NaCd3O4 (Pm-3m) by r2SCAN meta-GGA (remark: the magnetic order is undecided) -> net spin moment 0.08 μB/atom
Na$_{2}$Pd$_{6}$P (Fm$\bar{3}$m, cubic) by linear response in r2SCAN -> electron-phonon coupling parameter λ$_{el}$-ph 0.21
stannite-type Cu$_{2}$ZnSiTe$_{4}$, (001) surface by r2SCAN meta-GGA -> surface energy γ 0.38 J/m²
ZnCN2 (R-3m) by HSE06 hybrid DFT -> calculated direct gap E$_{g}$^dir 4.81 eV
V2InC (P63/mmc) by r2SCAN meta-GGA -> mass density 7.17 g cm⁻³, energy above the convex hull of competing phases -7 meV/atom, E$_{coh}$ 5.26 eV per atom, DOS at the Fermi level 0.60 per eV per atom
Mg$_{2}$HgS$_{3}$ (Fdd2, orthorhombic) by TASK -> calculated TASK band gap indirectness (E$_{dir}$ − E$_{g}$) 0.00 eV
Y$_{3}$HfN$_{4}$ (Pm$\bar{3}$m, cubic) by r2SCAN meta-GGA -> net spin moment 0.00 μB/atom
Rh$_{2}$Ag (P$\bar{3}$m1, trigonal), (01$\bar{1}$2) surface by r2SCAN meta-GGA -> electron work function 4.59 eV
Cu3Mn3Te8 (R-3m) by r2SCAN meta-GGA -> elastic shear modulus 15 GPa, elastic modulus (E) 42 GPa
Ca$_{4}$Rh$_{3}$ (C2/c, monoclinic) by anisotropic Eliashberg theory in r2SCAN -> anisotropic Eliashberg T$_{c}$ (r2SCAN, with any spin-orbit correction) 0.1 K
SmTmO$_{3}$ (Pnma, orthorhombic) by PBE0 -> V/N 14.0 Å^3/atom
Y$_{2}$Zr$_{2}$N$_{3}$ (C2/m, monoclinic) by r2SCAN meta-GGA -> mass density 6.16 g cm⁻³, energy above the convex hull of competing phases 42 meV/atom, E$_{coh}$ 6.53 eV per atom, DOS at the Fermi level 0.33 per eV per atom
pyrite-type magnesium ditelluride (Pa$\bar{3}$, cubic), (100) surface by r2SCAN+rVV10 -> surface energy γ 0.41 J/m²
YCrB4 (Pbam) by DFT (PBEsol) -> net spin moment 0.00 μB/atom
HgCd3Te4 (P-43m) by derived from AMSET without the carriers' screening of phonons (r2SCAN's bands fitted to HSE06's, with spin-orbit coupling), and from the phonons' Boltzmann equation (r2SCAN+rVV10) -> maximum p-type thermoelectric figure of merit at 600 K (κ$_{L}$ scaled from 300 K) 0.72
ZnGaSnSb$_{3}$ (I$\bar{4}$2d, tetragonal) by r2SCAN meta-GGA -> net spin moment 0.00 μB/atom
Lu$_{3}$Os (Pnma, orthorhombic) by r2SCAN meta-GGA -> mass density 12.20 g cm⁻³, energy above the convex hull of competing phases -26 meV/atom, E$_{coh}$ 5.59 eV per atom, DOS at the Fermi level 0.62 per eV per atom
Sr3Ga2O6 (Cmce) by r2SCAN meta-GGA -> electronic part of the relative permittivity (ε$_{el}$) 3.39, wavenumber of the lowest optical phonon at the Γ point -148 cm-1, highest optical phonon frequency for q → 0 including the nonanalytic term 804 cm-1
TiSn2 (Fddd) by DFT (PBEsol) -> electron-phonon-coupling-weighted log-average phonon energy 12.4 meV, London penetration depth λ$_{L}$ in the clean limit 69 nm, clean-limit coherence length 230 nm, superconducting gap anisotropy on the Fermi surface 81 %, λ⟨ω²⟩ 172 meV²
HfSi$_{2}$O$_{6}$ (C2/c, monoclinic) by r2SCAN meta-GGA -> r2SCAN-BTE κ$_{l}$ ∥ a at 300 K 9.60 W/mK, component of the lattice thermal conductivity tensor along b at 300 K (DFT-r2SCAN, BTE) 9.76 W/mK, lattice contribution to the c-axis thermal conductivity at 300 K from Boltzmann transport theory at the r2SCAN level 13.61 W/mK, phonon mean free path at 50% cumulative lattice thermal conductivity at 300 K (BTE, r2SCAN) 50.4 nm, directionally averaged lattice thermal conductivity κ$_{l}$ at 300 K for a monoisotopic composition (Peierls–Boltzmann equation, r2SCAN) 10.79 W/mK, proportion of heat-carrying phonon scattering due to four-phonon interactions in an r2SCAN BTE calculation at 300 K 11.4 %
Sc$_{2}$GaAs (Cmcm, orthorhombic) by phonons alone in r2SCAN, at 300 K -> r2SCAN electron mean free path at 300 K, including any spin-orbit correction 8.2 nm, phonon-limited electrical resistivity at 300 K (r2SCAN, including any spin-orbit correction) 34.63 μΩ·cm
Cs$_{2}$RbErO$_{3}$ (C2/m, monoclinic) by r2SCAN+rVV10 -> formation energy from the elements -2.19 eV per atom
HfTi$_{2}$C$_{2}$ (R$\bar{3}$m, rhombohedral) by r2SCAN meta-GGA -> highest Γ-point phonon frequency without LO–TO splitting 604 cm-1, lowest optical phonon frequency 160 cm-1, phonon ω$_{rms}$ 388 cm-1
Ni$_{3}$TeO$_{6}$ (nickel orthotellurate) (Ia$\bar{3}$, cubic), temperature: 300 by Boltzmann equation in PET-OMat, on a structure that the potential relaxed and DFT didn't -> average lattice thermal conductivity at 300 K from the Boltzmann transport equation with a machine-learned potential 5.62 W/mK, MLIP-BTE lattice thermal conductivity κ$_{L}$ in the best-conducting direction at 300 K 5.62 W/mK, phonon thermal conductivity κ$_{ph}$ in the direction where it is lowest, from the Boltzmann equation with an ML potential at 300 K 5.62 W/mK, ratio of κ$_{L}$ along the most conductive direction to that along the least conductive at 300 K (Boltzmann transport, ML interatomic potential) 1.00, average isotopically pure lattice thermal conductivity at 300 K (BTE, machine-learning potential) 5.64 W/mK, mean relative phonon linewidth at 300 K (BTE, machine-learning potential) 2.88 %